DFT (r2SCAN) predicts that AsCsKP2 (Fmmm) has a highest hole effective mass in any crystal direction of 1.162 m_e, an energy separation between the highest and second-highest valence bands at the VBM k-point of 1.04 eV and an electron Fermi surface complexity factor of 2.8.
the Wannier-Mott model (on r2SCAN's masses and permittivity) predicts that lithium silver arsenide (Li5AgAs2) (P-4m2) has an exciton radius in the hydrogenic Wannier-Mott model of 47.3 Å and an excitonic binding energy EB from the Mott–Wannier model of 0.015 eV.
PBEsol against the same mixture gives B16Li5NdO28 (P1) (compare: mixture) a formation energy with respect to competing phases (PBEsol) of 35 meV/atom.
DFT (r2SCAN) predicts that palladium hydride (Pd3H4) (Pm-3m) has a volumetric mass density of 8.72 g cm⁻³, a signed distance to the hull of all other phases (positive above) of 65 meV/atom and a Fermi-level density of states of 0.12 per eV per atom.
DFT (r2SCAN) predicts that Na2O4Te (C2/m) has a volumetric mass density of 4.30 g cm⁻³ and a cohesive energy per atom of 3.72 eV per atom. In experiments on Na2O4Te (orthorhombic, Pbcn), the density is 4.28 g/cm³ (measured density).
r2SCAN+rVV10 gives LiGaCl4 (I-4) a volumetric mass density of 2.43 g cm⁻³, a signed distance to the hull of all other phases (positive above) of 7 meV/atom and a cohesive energy per atom of 3.31 eV per atom.
a learned potential, at 300 K with vibrations, on a structure that the potential relaxed and DFT didn't gives magnesium ruthenium arsenide (MgRuAs) (P4/nmm) a finite-temperature volume V at room temperature (MLIP, vibrations included) of 16.98 Å³ per atom.
r2SCAN+rVV10 gives pyrite-type MgTe2 a formation enthalpy of -0.72 eV per atom.
DFT (r2SCAN) predicts that the La-Sn compound LaSn2 (Cmmm) has a volume of 29.8 Å³ per atom.
linear response in PBEsol predicts that HHf2N (P3m1) has an electron-phonon coupling parameter λel-ph of 0.21.
DFT (r2SCAN) predicts that manganese platinum hydride (Mn3PtH) (P-4m2) has a formation enthalpy of -0.37 eV per atom.
DFT (r2SCAN) predicts that KBaTiTaO6 (R3m) has a lowest eigenvalue of the piezoelectric strain tensor d_3jk (field along polar axis 3) of 8.0 pC/N and a k²_max (thickness-shear mode) of 87.4 %.